Simulation summary

CdAs2 (P41212), (100) surface, 8.4 Å film
functional: DFT-PBEsol
computed energy gap: 0.0 eV
lab value: bulk CdAs2 (I4122): band gap 1.0 eV (approximate value, crystalline)